DFT results

compound & case & method & remark & result \\
\hline
amorphous In-Zn-O with In:Zn = 5:1 & In atom (with a share of the trapped electrons; neighbours O at 2.08, 2.08 and 2.15 Å; nearest metal In at 2.97 Å; 2.36 Å from the defect) at an O vacancy holding one H (charge -1; as H on metal; the missing O was bonded to 4 In; nearest metals In at 1.7 Å, In at 2.4 Å, In at 2.4 Å, In at 2.8 Å and Zn at 3.4 Å) & LAK on r2SCAN geometries & such values missed their lab check, which had only other elements; a learned potential made the glass; metals trap two of the electrons, and in HSE06 such forms are almost never as stable as charge +1 & quadrupole coupling C_Q of ¹¹⁵In 176 MHz; field-gradient asymmetry η 0.65 \\
GaAs(110) clean surface & reaction Mg(C5H5)2(g) → MgC5H5* + C5H5* (dissociative adsorption; MgC5H5 goes to the Ga atom and C5H5 to the As atom) at two top atoms that face each other across a trough (bare Ga and bare As), surface cell area 1.35 nm² & HSE06-D3(BJ)//r2SCAN+rVV10 & not checked against measurements & adsorption energy before reaction (negative if bound) -1.20 eV; reaction energy (from the separated reactants to the product) 0.53 eV \\